Mo<sub>3</sub>Si<sub>6</sub>H (C2, no. 5), no spin
functional: r2SCAN
cell volume per atom: 12.4 Å3/atom